Computed values

According to PBEsol on r2SCAN geometries, gold impurity atoms dissolved in RhSi (space group Pnma) (element-rich limits at μi = μi(pure element) or where a vacancy formation energy reaches zero, other compounds neglected) (remark: the same calculation in r2SCAN missed its lab check) has an equilibrium Ea for Si-vacancy-assisted diffusion from the ground-state site, Rh-rich of 1.85 eV and an activation energy for Si-vacancy-mediated diffusion at equilibrium under Si-rich conditions, referenced to the most stable site of 7.06 eV.
According to RPBE on r2SCAN geometries, molybdenum impurity atoms dissolved in RuSi (space group Pm-3m) (element-rich limits at μi = μi(pure element) or where a vacancy formation energy reaches zero, other compounds neglected) (remark: the same calculation in r2SCAN missed its lab check; this route is in doubt) has an equilibrium Ea for Si-vacancy-assisted diffusion from the ground-state site, Ru-rich of 4.73 eV and an activation energy for Si-vacancy-mediated diffusion at equilibrium under Si-rich conditions, referenced to the most stable site of 6.14 eV.
At the DFT (r2SCAN) level, germanium impurity atoms dissolved in IrSi (space group Pnma) (element-rich limits at μi = μi(pure element) or where a vacancy formation energy reaches zero, other compounds neglected) (remark: this method missed its lab check) shows an equilibrium Ea for Si-vacancy-assisted diffusion from the ground-state site, Ir-rich of 3.29 eV and an activation energy for Si-vacancy-mediated diffusion at equilibrium under Si-rich conditions, referenced to the most stable site of 4.82 eV.
At the RPBE on r2SCAN geometries level, indium impurity atoms dissolved in TiSi2 (space group Cmcm) (element-rich limits at μi = μi(pure element) or where a vacancy formation energy reaches zero, other compounds neglected) (remark: the same calculation in r2SCAN missed its lab check) shows an equilibrium Ea for Si-vacancy-assisted diffusion from the ground-state site, Ti-rich of 0.57 eV and an activation energy for Si-vacancy-mediated diffusion at equilibrium under Si-rich conditions, referenced to the most stable site of 1.26 eV.